Calculated properties

- Si(100)-(2×1), with one H on each dimer atom, after adding 5.1 HF per nm², one impact of a neutral 25 eV Ar atom, normal-incidence trajectory, lateral offset 1.55 Å from F (0.4 Å above top) and 1.44 Å from Si (0.5 Å below top), T = 0 K: r2SCAN+rVV10 on r2SCAN geometries (remark: not checked against measurements; a longer run might end differently; one trajectory, not a mean) lasting energy change (of the relaxed slab and whatever left it, at rest, over the untouched slab and the free projectile) 0.67 eV
- reconstructed amorphous SiO2 with F, one impact of a neutral 25 eV Ar atom, 0° incidence (along the normal), aimed 0.1 Å from the top Si atom, passing an F 0.8 Å above the top at 0.89 Å and an Si 0.4 Å below the top at 0.10 Å, slab temperature 0 K: PBEsol on r2SCAN geometries (remark: not checked against measurements; one trajectory, not a mean; a learned potential made the glass) lasting energy change (of the relaxed slab and whatever left it, at rest, over the untouched slab and the free projectile) 3.05 eV
- adsorbate-free Ru(0001), one impact of a neutral 75 eV Ar atom, impact along the surface normal, target point offset 0.1 Å from the highest Ru, lateral distances 0.10 Å to top Ru and 1.48 Å to subsurface Ru (2.0 Å deep), substrate temperature 0 K: DFT-r2SCAN (remark: not checked against measurements; not converged with the k-mesh; one trajectory, not a mean) lasting energy change (of the relaxed slab and whatever left it, at rest, over the untouched slab and the free projectile) 5.93 eV